According to DFT (PBE), cubic Zn3CdO4 (space group Pm-3m) (remark: doubtful: the cell and its end members may not have kept one structure) has an energy of mixing from CdO and ZnO in the Fm-3m structure of 87.67 meV/atom.